Computed values

Task: estimate the SOGGA result for Hg substituting for In in zinc-blende InAs [F-43m] (1 in 16) (remark: doubtful: it includes the strain energy of another functional's geometry).
Answer: energy of substitution 1.0 eV